Calculated properties

compound  symmetry  case  method  remark  result
SrCa2Au3(101)  P4/mmm  3.4 Å thin film  WC  -  DOS near EF (about ±0.2 eV) 0.656 states/eV per atom
TiVC2  -  (11-20) thin film, about 7 Å thick, orientation given in the ordered crystal's axes, with tantalum in place of the outermost vanadium  PBEsol  -  DOS near EF (about ±0.2 eV) 0.436 states/eV per atom
LaSc2Al2  P4/mbm  (100) surface, 4.3 Å film  GAM  -  DOS near EF (about ±0.2 eV) 1.734 states/eV per atom
Sc5Co4Pd(101)  P4/mmm  9.1 Å thin film  HSE06  -  DOS near EF (about ±0.2 eV) 0.438 states/eV per atom
LuCuAs2  P4/nmm  -  r2SCAN  -  DOS near EF (about ±0.2 eV) 0.190 states/eV per atom
V2CSn MAX phase(11-20)  -  6.2 Å thin film  r2SCAN  -  DOS near EF (about ±0.2 eV) 0.806 states/eV per atom
Sc5SiTe4(100)  I4/m  9.1 Å thin film  HSE06  -  DOS near EF (about ±0.2 eV) 0.447 states/eV per atom
uranium trialuminide(111)  Pm-3m  12.2 Å thin film  r2SCAN  not the ground state; doubtful  DOS near EF (about ±0.2 eV) 0.839 states/eV per atom; spin polarisation near the Fermi level 41.50 %
AuCu2Zn(100)  I-4m2  5.6 Å thin film  optB88-vdW  -  DOS near EF (about ±0.2 eV) 0.330 states/eV per atom
La2NiGa6(311)  Fm-3m  10.6 Å thin film  SOGGA  -  DOS near EF (about ±0.2 eV) 0.440 states/eV per atom
Ni2SnSb  -  (010) film, about 10 Å thick (on the ordered crystal's own axes), with Ge for the outermost Sn  LDA  -  DOS near EF (about ±0.2 eV) 0.511 states/eV per atom
Ag2TcI6  R-3  -  rev-vdW-DF2  -  DOS near EF (about ±0.2 eV) 1.008 states/eV per atom
NbNi2(001)  I4/mmm  11.7 Å thin film  HSEsol  -  DOS near EF (about ±0.2 eV) 0.393 states/eV per atom
BaPtIn3  P4/nmm  -  vdW-DF3-opt1  doubtful  DOS near EF (about ±0.2 eV) 0.610 states/eV per atom
Mg3ZnAl(110)  C2/m  8.3 Å thin film  PBEsol  -  DOS near EF (about ±0.2 eV) 0.471 states/eV per atom
Y2Ni6B  Fm-3m  -  vdW-DF3-opt2  doubtful: the average over energy may be far from the value at the Fermi level itself, and can even change the other way  DOS near EF (about ±0.2 eV) 0.690 states/eV per atom
TiPtPdAu  I-4m2  -  HSE06  -  DOS near EF (about ±0.2 eV) 0.296 states/eV per atom; ⟨vF⟩ 6.242 10⁵ m/s
C40 TaSi2  P6422  (11-20) surface, 3.2 Å film  LDA  doubtful  DOS near EF (about ±0.2 eV) 0.601 states/eV per atom
Pd2Ni2AgIn5  P3m1  (11-20) surface, 4.4 Å film  HSE06  -  DOS near EF (about ±0.2 eV) 0.440 states/eV per atom
1T-cobalt diselenide  -  freestanding sheet, 1L nanosheet  r2SCAN+rVV10  -  DOS near EF (about ±0.2 eV) 0.689 states/eV per atom
WPd4(001)  I4/m  7.6 Å thin film  r2SCAN+SOC  -  DOS near EF (about ±0.2 eV) 0.840 states/eV per atom
Hf2CuGe(010)  P21/m  5.6 Å thin film  PBEsol  -  DOS near EF (about ±0.2 eV) 0.849 states/eV per atom
Ni2Al2Se5  P-3m1  sheet, 2 layers  r2SCAN+rVV10  not the ground state; doubtful  DOS near EF (about ±0.2 eV) 0.382 states/eV per atom
MgLa3Al2  P4/mmm  -  mBEEF  -  DOS near EF (about ±0.2 eV) 0.627 states/eV per atom
RuCoNi  C2/m  -  HSE06  -  DOS near EF (about ±0.2 eV) 0.330 states/eV per atom; spin polarisation near the Fermi level -16.92 %; maximum local spin moment 2.129 μ_B
ScIrGa2  -  (110) film, about 8 Å thick (on the ordered crystal's own axes), with Mg for the outermost Sc  r2SCAN  -  DOS near EF (about ±0.2 eV) 0.337 states/eV per atom
Pt2SnBi(11-20)  P-6m2  6.4 Å thin film  PBEsol  -  DOS near EF (about ±0.2 eV) 0.626 states/eV per atom
Ti5GaSb2(101)  I4/mcm  11.5 Å thin film  HSE06  -  DOS near EF (about ±0.2 eV) 0.512 states/eV per atom
L21 ScNi2Al(110)  -  6.3 Å thin film  r2SCAN+rVV10  doubtful  DOS near EF (about ±0.2 eV) 0.639 states/eV per atom
TaCuZn2(110)  P4mm  5.9 Å thin film  r2SCAN  -  DOS near EF (about ±0.2 eV) 0.424 states/eV per atom
VTlF2  -  (11-20) film, about 10 Å thick (on the ordered crystal's own axes), with In for the outermost Tl  PBEsol  -  DOS near EF (about ±0.2 eV) 0.425 states/eV per atom; spin polarisation near the Fermi level 52.12 %; maximum local spin moment 2.333 μ_B
CsRbO2Cl(010)  Cm  9.7 Å thin film  r2SCAN  -  DOS near EF (about ±0.2 eV) 1.341 states/eV per atom